pyrite-type platinum diantimonide (Pa-3), (001) surface, slab thickness = 13.1 Å / r2SCAN / electron affinity: 4.65 eV
cristobalite silicon dioxide (P4_12_12), (001) surface, slab thickness = 7.0 Å / r2SCAN+D3(BJ) / electron affinity: 4.34 eV; vs experimental value: SiO2 (phase not stated): electron affinity = 0.9 eV